Calculated properties

Crystal & System & Functional & Remark & Energy relative to 0.75 perovskite BaTiO3 + 0.25 perovskite BaSnO3 [meV per formula unit] \\
\hline
a (001) superlattice of perovskite BaTiO3 and BaSnO3 & 3 and 1 cation planes in turn, stress-free & HSE06 on r2SCAN+rVV10 geometries & not checked against measurements & 5.9 \\